Compound  Symmetry  System  Functional  Remark  Surface energy γ [J m-2]
magnesium zinc titanium sulfide (Mg11Zn4TiS16)  No. 42  (012) surface  r2SCAN  -  0.61
copper tantalum oxide (Cu5TaO6)  No. 12  (13-1) surface  r²SCAN+U+rVV10  -  0.87
Sc24NaSb6N21 (0001) surface  No. 162  -  r2SCAN  -  0.28
Ni3PtGe4  Pm  (102) surface, no spin  r2SCAN  -  1.42
RhSn4 intermetallic  No. 152  (10-10) surface  r2SCAN  -  0.76
Al4SiC4 (101) surface  No. 58  -  r2SCAN  -  1.90
Sc3CO2 (001) surface  No. 71  -  r2SCAN  -  1.35
lutetium digermanate (Lu2Ge2O7)  No. 92  (101) surface  r2SCAN  -  1.40
Nb7S12F (0001) surface  No. 146  -  r²SCAN+rVV10  -  0.43
LaB2C  R-3m  (0001) surface  PBEsol  -  1.51
barium lead hafnium oxide (BaPbHf2O6)  No. 146  (11-23) surface  r2SCAN  -  1.32
orthorhombic trizirconium tetranitride (100) surface  -  -  r2SCAN  perhaps lowered by a distortion  1.62